ordered CoGe0.625Si0.375 (space group R3), zinc at the cobalt position (site 4 of 4), sublattice concentration 1/16 by DFT-HSE06 => substitutional energy 1.47 eV
W2V5Ti (space group I4/mmm), zirconium at the titanium position, sublattice concentration 1/4 by DFT-HSE06 (remark: doubtful: it includes the strain energy of another functional's geometry) => substitutional energy 0.94 eV
Hf2ZrSnSe8 (space group P2/m), Sb substituting for Se (site 3 of 4), 1 in 16 by HSE06+D3(BJ) (remark: doubtful: it includes the strain energy of another functional's geometry) => substitutional energy 2.00 eV
magnesium tetraboride (MgB4) (space group Pnma), bismuth at the magnesium position, sublattice concentration 1/8 by DFT-HSE06 => substitutional energy 4.97 eV
B4P2AsSb (space group P-4m2), sulfur at the arsenic position, sublattice concentration 1/8 by DFT-HSE06 (remark: doubtful: it includes the strain energy of another functional's geometry) => substitutional energy 1.59 eV
SnBi12O20 (space group I23), phosphorus at the oxygen position (3-fold site), sublattice concentration 1/20 by MACE-MPA-0+D3(BJ) (machine-learned potential) => substitutional energy 4.43 eV
chalcopyrite AIS (space group I-42d), yttrium at the silver position, sublattice concentration 1/8 by r²SCAN+D3(BJ) => substitutional energy -1.54 eV
Ruddlesden–Popper V2Sr3O7, arsenic at the oxygen position (site 2 of 3), sublattice concentration 1/28 by DFT-r2SCAN (remark: doubtful: the cells may be in different spin or electronic states, so their differences needn't come from the stated change) => substitutional energy 5.63 eV